{"compound": "barium ruthenium nitride Ba₂RuN₃", "space_group": "#64", "method": "DFT-r2SCAN", "magnetization [T]": 0.077, "spin polarization ratio at the Fermi level [%]": -30}
{"compound": "ytterbium rhenium oxide Yb₃Re₂O₁₀", "space_group": "#12", "method": "DFT-r2SCAN", "magnetization [T]": 0.13, "spin polarization ratio at the Fermi level [%]": -100}
{"compound": "potassium lithium uranium selenide KLiUSe₃", "space_group": "#63", "method": "r²SCAN+rVV10", "magnetization [T]": 0.14, "spin polarization ratio at the Fermi level [%]": 100}
{"compound": "rubidium scandium plutonium selenide Rb₂ScPuSe₄", "space_group": "#10", "method": "r²SCAN+rVV10", "magnetization [T]": 0.25}
{"compound": "Y2CoGe", "space_group": "Amm2", "method": "DFT-r2SCAN", "magnetization [T]": 0.12, "spin polarization ratio at the Fermi level [%]": -52}
{"compound": "yttrium iridium oxide Y₆Ir₂O", "space_group": "#14", "method": "DFT-r2SCAN", "magnetization [T]": 0.017, "spin polarization ratio at the Fermi level [%]": 2}
{"compound": "C₁₀H₁₈MnN₄O₁₀", "space_group": "#12", "method": "r²SCAN+U+rVV10", "magnetization [T]": 0.15}
{"compound": "intermetallic La₃MgIn₂", "space_group": "#123", "method": "DFT-r2SCAN", "magnetization [T]": 0.022, "spin polarization ratio at the Fermi level [%]": -7}
{"compound": "mooihoekite (Cu₉Fe₉S₁₆)", "method": "DFT-r2SCAN", "magnetization [T]": 0.062, "spin polarization ratio at the Fermi level [%]": 46}
{"compound": "cesium potassium mercury fluoride Cs₃K₂HgF₉", "space_group": "#164", "method": "DFT-r2SCAN", "magnetization [T]": 0.072}
{"compound": "Mn5Sb2", "space_group": "Ibam", "method": "DFT-r2SCAN", "magnetization [T]": 0.13, "spin polarization ratio at the Fermi level [%]": -54}
{"compound": "lanthanum plutonium bromide LaPuBr₅", "space_group": "#11", "method": "r²SCAN+rVV10", "magnetization [T]": 0.31}
{"compound": "sodium plutonium chloride Na₂PuCl₅", "space_group": "#63", "method": "r²SCAN+U", "magnetization [T]": 0.23}
{"compound": "C₂₀H₁₈F₄N₂NiO₆", "space_group": "#2", "method": "r²SCAN+rVV10", "magnetization [T]": 0.047}
{"compound": "intermetallic Cr₂MnCo", "space_group": "#47", "method": "DFT-r2SCAN", "magnetization [T]": 0.96, "spin polarization ratio at the Fermi level [%]": 81}
{"compound": "rubidium plutonium fluoride Rb₃PuF₇", "space_group": "#8", "method": "r²SCAN+U", "magnetization [T]": 0.20}
{"compound": "potassium iron neptunium oxide K₂FeNp₃O₁₂", "space_group": "#2", "method": "r²SCAN+U", "magnetization [T]": 0.26}
{"compound": "Cu5SnO4(BO3)2", "space_group": "P21/c", "method": "DFT-r2SCAN", "magnetization [T]": 0.062}
{"compound": "intermetallic V₁₅WFe₄", "space_group": "#123", "method": "DFT-r2SCAN", "magnetization [T]": 0.044, "spin polarization ratio at the Fermi level [%]": 20}
{"compound": "intermetallic CeMgPt", "space_group": "#189", "method": "DFT-r2SCAN", "magnetization [T]": 0.21, "spin polarization ratio at the Fermi level [%]": 37}
{"compound": "chromium iron platinum nitride CrFe₂PtN", "space_group": "#123", "method": "DFT-r2SCAN", "magnetization [T]": 0.62, "spin polarization ratio at the Fermi level [%]": -60}
{"compound": "sodium indium plutonium fluoride Na₂InPuF₈", "space_group": "#47", "method": "DFT-r2SCAN", "magnetization [T]": 0.37}
{"compound": "Fe7Zn", "space_group": "Fm-3m", "method": "DFT-r2SCAN", "magnetization [T]": 2.30, "spin polarization ratio at the Fermi level [%]": -55}
{"compound": "calcium europium titanium nitride CaEuTi₂N₄", "space_group": "#25", "method": "DFT-r2SCAN", "magnetization [T]": 0.74, "spin polarization ratio at the Fermi level [%]": 82}